rev-vdW-DF2 with HSE06 band edges run on monoclinic ZrO2 (space group P21/c), substitutional tantalum impurity at the zirconium site, with the pure elements as reservoirs (remark: not checked against measurements) finished: midgap formation energy = 1.30 eV, equilibrium charge state for a mid-gap Fermi level = 1 e
HSE06 run on zinc-blende ZnSe (space group F-43m), interstitial ruthenium atom, with the pure elements as reservoirs (remark: a lower state may be missing; a hybrid suits this metal reservoir poorly; not checked against measurements) finished: midgap formation energy = 2.83 eV, equilibrium charge state for a mid-gap Fermi level = 1 e, formation energy at the VBM for charge state +2 = 0.74 eV, formation energy at the VBM for charge state +1 = 1.62 eV, formation energy at the VBM for charge state 0 = 3.21 eV
HSE06 run on B-Ta2O5, interstitial aluminum atom, with the pure elements as reservoirs (remark: a lower state may be missing; not checked against measurements) finished: midgap formation energy = -5.69 eV, equilibrium charge state for a mid-gap Fermi level = 3 e, formation energy at the VBM for charge state +3 = -12.83 eV, formation energy at the VBM for charge state +2 = -8.57 eV
rev-vdW-DF2 with HSE06 band edges run on 2H-MoSe2, substitutional zinc impurity at the molybdenum site, with the pure elements as reservoirs (remark: not checked against measurements) finished: midgap formation energy = 4.10 eV, equilibrium charge state for a mid-gap Fermi level = -1 e